Computed values

Q: What does r²SCAN give for B5Eu2Os3 (C2)?
A: The elastic constant (C46) is 0.3 GPa.

Task: estimate the r2SCAN+rVV10 result for AgAlFr2I6 (Fm-3m).
Answer: electron density of states mass 0.16 m_e, effective density of conduction states at 300 K 1.5e+18 per cm³, distance to the next conduction band 3.95 eV, hole mass 1.3 m_e, hole density of states mass 4.8 m_e and effective density of valence states at 300 K 2.7e+20 per cm³

Task: estimate the r2SCAN+SOC result for C14H14B2N2NiO8S4 (P-1).
Answer: valence spin splitting 0.00 meV, valence spin splitting coefficient α 0.00 eV Å, conduction spin splitting 0.00 meV and conduction spin splitting coefficient α 0.00 eV Å

Q: What does r²SCAN give for Ag3Co(CN)6 (silver cobalticyanide) (P-31m)?
A: The electrons per atom (filled shells, Ag 4d) is 9.7, the band centre from the valence band top (filled shells, Ag 4d) is -2.24 eV, the electrons per atom (filled shells, Co 3d) is 7.6, the band centre from the valence band top (filled shells, Co 3d) is -2.60 eV, the electrons per atom (filled shells, C 2p) is 2.4 and the band centre from the valence band top (filled shells, C 2p) is -3.75 eV.

Task: estimate the r2SCAN+rVV10 result for alpha-krypton(II) fluoride.
Answer: mean Bader charge (Kr) 0.98 e and mean Bader charge (F) -0.49 e

Q: What does r²SCAN give for Ba2Sr2La2Cu6O13 (Fmm2)?
A: The formation energy is -2.06 eV/atom.

Task: estimate the r²SCAN result for RhSc3Si3 (Pnma).
Answer: elastic constant (C11) 234 GPa, elastic constant (C12) 72.7 GPa, elastic constant (C13) 69.3 GPa, elastic constant (C22) 210 GPa, elastic constant (C23) 93.2 GPa and elastic constant (C33) 226 GPa

Task: estimate the r²SCAN result for Al9PtSr (P63/mmc).
Answer: states at Fermi level with spin-orbit coupling 0.26 per eV per atom

Task: estimate the r2SCAN+rVV10 result for Br6CsSbTl2 (R3).
Answer: mean Bader basin volume (Cs) 39.3 Å³, mean Bader basin volume (Tl) 34.0 Å³, mean Bader basin volume (Sb) 20.8 Å³ and mean Bader basin volume (Br) 41.5 Å³

Q: What does r²SCAN give for In3La3Ni2 (C2/m)?
A: The elastic constant (C46) is -2.1 GPa.

Q: What does r2SCAN+rVV10 give for Br8In6Mg (R-3)?
A: The mean Bader basin volume (Mg) is 5.9 Å³, the mean Bader basin volume (In) is 31.6 Å³ and the mean Bader basin volume (Br) is 36.2 Å³.

Q: What does HSE give for BaF8Sc2 (C2)?
A: The calculated band gap is 8.87 eV.